According to PBEsol, Sn6CGe5 (P1, #1) has a density of states within about 0.4 eV of the Fermi energy of 0.202 states/eV per atom.

At the optB88-vdW level, the neutral V_{Zn} defect (site 3 of 3) in Sr4AuZn3 (Pmm2, #25) (32 atoms per supercell) shows a density of states within about 0.4 eV of the Fermi energy of 0.809 states/eV per atom.

According to PBEsol+SOC, Ti2Rh (I4/mmm, #139) has a density of states within about 0.4 eV of the Fermi energy of 0.668 states/eV per atom.

At the r²SCAN level, the neutral Au_{Ag} defect (12-fold site) in Au8Ag3In2 (Cmmm, #65) (26 atoms per supercell) shows a density of states within about 0.4 eV of the Fermi energy of 0.301 states/eV per atom.

At the HSE06 level, the Ga_{Pt} defect in ZrPt2Ag (I4/mmm, #139) (1 out of 16) shows a density of states within about 0.4 eV of the Fermi energy of 0.285 states/eV per atom.

According to HSE06, SrScPt2In (I-4m2, #119) has a density of states within about 0.4 eV of the Fermi energy of 0.489 states/eV per atom.

According to vdW-DF-cx, Sr substituting for Y in CaYIr4 (F-43m) (1 in 4) has a density of states within about 0.4 eV of the Fermi energy of 0.801 states/eV per atom.

At the PBEsol level, the Be_{Ir} defect in IrGe4 (P3121, #152) (1 out of 6) shows a density of states within about 0.4 eV of the Fermi energy of 0.295 states/eV per atom.

At the HSE03 level, the neutral Au_{Si} defect in YAu2Al4Si (P4/nmm, #129) (32 atoms per supercell) shows a density of states within about 0.4 eV of the Fermi energy of 0.227 states/eV per atom.

At the mTASK level, the B_{C} defect (next to 3 Nb and 3 Zr) in ZrNb3Al2C2 (P3m1, #156) (1 out of 8) shows a density of states within about 0.4 eV of the Fermi energy of 0.309 states/eV per atom.

According to PBEsol, the neutral Cr_{Al} defect in Cr6AlP (Pm-3, #200) (32 atoms per supercell) has a density of states within about 0.4 eV of the Fermi energy of 0.776 states/eV per atom.

At the HISS level, the Te_{S} defect (site 2 of 2) in HfZr3S6 (C2/m, #12) (1 out of 18) (remark: doubtful: the cells may differ in a second way, such as a distortion that only some of them made, so their differences needn't come from the stated change) shows a density of states within about 0.4 eV of the Fermi energy of 0.253 states/eV per atom.

At the MS-PBEl level, the Ti_{Sc} defect in ScPtAu (I4mm, #107) (doped with 20% titanium) shows a density of states within about 0.4 eV of the Fermi energy of 0.458 states/eV per atom.

According to optB86b-vdW, Mn5FeGe3 (P63/mcm) has a density of states within about 0.4 eV of the Fermi energy of 0.870 states/eV per atom, a spin polarization P close to the Fermi level of -16.70 % and a largest local spin magnetic moment μ_spin of 2.593 μ_B.

At the v2-sregTM level, Ti2Pt2Se7Te (Pm, #6) shows a density of states within about 0.4 eV of the Fermi energy of 0.366 states/eV per atom.

According to OFR2, the Fe_{Ir} defect in V6IrNi (Pm-3, #200) (1 out of 4) has a density of states within about 0.4 eV of the Fermi energy of 0.995 states/eV per atom.

According to HSE03, the Rh_{Al} defect in Ti2AlN MAX phase (doped with 25% rhodium) has a density of states within about 0.4 eV of the Fermi energy of 0.417 states/eV per atom.

According to PBEsol, HfPd6Zn5 (Cmmm, #65) has a density of states within about 0.4 eV of the Fermi energy of 0.317 states/eV per atom.

According to PBEsol, a neutral Ru-on-Zr antisite (7-fold site) in Zr5RuSb3 (P63/mcm) (36-atom cell) has a density of states within about 0.4 eV of the Fermi energy of 0.661 states/eV per atom.

At the r2SCAN+SOC level, NiAs-type PtSn shows a density of states within about 0.4 eV of the Fermi energy of 0.345 states/eV per atom.

According to r²SCAN, BaCa4Mg (P4/mmm) has a density of states within about 0.4 eV of the Fermi energy of 1.106 states/eV per atom.

At the r2SCAN+rVV10 level, the neutral Al_{Sc} defect in Sc2Cu3Al (P63/mmc, #194) (36 atoms per supercell) shows a density of states within about 0.4 eV of the Fermi energy of 0.607 states/eV per atom.

At the HSE06 level, the Ga_{Co} defect (12-fold site) in Co2Al5 (P63/mmc, #194) (1 out of 8) shows a density of states within about 0.4 eV of the Fermi energy of 0.261 states/eV per atom.

At the r²SCAN level, the Pt_{Cu} defect in TiCoCu (P4/nmm, #129) (1 out of 8) shows a density of states within about 0.4 eV of the Fermi energy of 0.491 states/eV per atom, a spin polarization P close to the Fermi level of -19.44 %, a net spin magnetic moment per cell of 7.233 μ_B and a largest local spin magnetic moment μ_spin of 1.578 μ_B.

According to PBEsol, Sn substituting for Ge in Sc4GeN3 (P63/mmc) (16.7% Sn) has a density of states within about 0.4 eV of the Fermi energy of 0.194 states/eV per atom.

At the optB88-vdW level, the Ti_{Zr} defect in Mg2ZrIr3 (P2/m, #10) (1 out of 8) shows a density of states within about 0.4 eV of the Fermi energy of 0.312 states/eV per atom.

At the HISS level, Hf10Ga6C (P-31m, #162) shows a density of states within about 0.4 eV of the Fermi energy of 0.484 states/eV per atom.

At the vdW-DF2 level, Pt8In2P (Cmmm, #65) shows a density of states within about 0.4 eV of the Fermi energy of 0.472 states/eV per atom.

At the optB86b-vdW level, the Pt_{Rh} defect (4-fold site) in YRh6Si4 (P-6m2, #187) (1 out of 18) shows a density of states within about 0.4 eV of the Fermi energy of 0.373 states/eV per atom.

According to r2SCAN+SOC, HfTiAl4 (F-43m, #216) has a density of states within about 0.4 eV of the Fermi energy of 0.372 states/eV per atom.

According to HISS, Pt substituting for Pd in PdAl (P213) (1 in 16) has a density of states within about 0.4 eV of the Fermi energy of 0.219 states/eV per atom.

According to HISS, N substituting for S (site 1 of 2) in Y4CS3 (I4/mmm) (1 in 12) has a density of states within about 0.4 eV of the Fermi energy of 0.220 states/eV per atom.